First-principles data

Calculations on the (112̄0) facet of La₂Cu₂GeSn in P6̄m2 (8.8-Å-thick slab) with r²SCAN yield a mean distance to the nearest neighbour of 2.671 Å, a distance between the film's outermost nuclei of 7.186 Å and a shortest distance between two atoms of 2.440 Å.
With r²SCAN, we obtain for the (11-20) surface of LaIrAs2 in R-3m (6.1 Å film) a mean distance to the nearest neighbour of 2.583 Å, a distance between the film's outermost nuclei of 4.289 Å and a shortest distance between two atoms of 2.408 Å.